{"compound": "W(NtBu)2(NMe2)2 adsorbed on bare β-Ga2O3(010)", "system": "coverage 0.49 per nm², intact", "method": "r2SCAN+rVV10", "remark": "the surface is metastable, as it has a lower form", "shortest W_ads–O_surf bond distance [Å]": 2.13, "shortest N_ads–Ga_surf bond distance [Å]": 1.97, "largest change in tungsten-nitrogen bond length on adsorption [Å]": 0.247, "largest change in carbon-nitrogen bond length on adsorption [Å]": 0.057, "largest change in carbon-hydrogen bond length on adsorption [Å]": -0.011}